{"formula": "ZrTi3As2", "sg": "I4mm", "xc": "r2SCAN", "net spin moment [μB/atom]": 0.0}
{"formula": "Na2Au3Si", "sg": "R-3m", "xc": "r2SCAN", "net spin moment [μB/atom]": 0.0}
{"formula": "Rb2AuSb", "sg": "Cmcm", "xc": "r2SCAN+rVV10", "net spin moment [μB/atom]": 0.0}
{"formula": "CaTaN2", "sg": "P63/mmc", "xc": "PBEsol", "net spin moment [μB/atom]": 0.0}
{"formula": "Ti2SiC MAX phase", "xc": "r2SCAN", "net spin moment [μB/atom]": 0.0}
{"formula": "NaZrReH6", "sg": "R3m", "xc": "r2SCAN", "net spin moment [μB/atom]": 0.0}
{"formula": "Tl3VO4", "sg": "I-43m", "xc": "r2SCAN+rVV10", "net spin moment [μB/atom]": 0.0}
{"formula": "LaPd3B", "sg": "Pm-3m", "xc": "r2SCAN", "net spin moment [μB/atom]": 0.0}
{"formula": "Ba3Ho4O9", "sg": "R32", "xc": "r2SCAN", "remark": "4f moments left out", "net spin moment [μB/atom]": 0.0}
{"formula": "Ti2TaRe", "sg": "I4/mmm", "xc": "r2SCAN", "net spin moment [μB/atom]": 0.0}
{"formula": "NaYPd2", "sg": "Fm-3m", "xc": "r2SCAN", "net spin moment [μB/atom]": 0.0}
{"formula": "alpha-Zn2V2O7", "xc": "r2SCAN", "net spin moment [μB/atom]": 0.0}
{"formula": "Sc2PI2", "sg": "P-3m1", "xc": "LDA", "net spin moment [μB/atom]": 0.0}
{"formula": "Si6IBr2", "sg": "C2/m", "xc": "r2SCAN+D4", "net spin moment [μB/atom]": 0.0}
{"formula": "Tb3InSb4", "sg": "Pm-3m", "xc": "r2SCAN+rVV10", "remark": "4f moments left out", "net spin moment [μB/atom]": 0.0}
{"formula": "RbCaICl2", "sg": "Cmcm", "xc": "r2SCAN+rVV10", "net spin moment [μB/atom]": 0.0}
{"formula": "OsPd6Pt9P2", "sg": "C2/m", "xc": "r2SCAN", "net spin moment [μB/atom]": 0.0}
{"formula": "Li4Bi2O5", "sg": "P2/c", "xc": "r2SCAN", "net spin moment [μB/atom]": 0.0}
{"formula": "YbGa2", "sg": "Fd-3m", "xc": "r2SCAN", "net spin moment [μB/atom]": 0.0}
{"formula": "LiMgIn2", "sg": "Pmm2", "xc": "r2SCAN", "net spin moment [μB/atom]": 0.0}
{"formula": "Li4H3", "sg": "P-3m1", "xc": "r2SCAN+rVV10", "net spin moment [μB/atom]": 0.0}
{"formula": "BaGaO(BO3)", "sg": "P3", "xc": "PBE0", "net spin moment [μB/atom]": 0.0}
{"formula": "Y3NiIn3Ga2", "sg": "P-62m", "xc": "r2SCAN", "net spin moment [μB/atom]": 0.0}
{"formula": "Ba3SiO", "sg": "R-3", "xc": "HSE06", "net spin moment [μB/atom]": 0.0}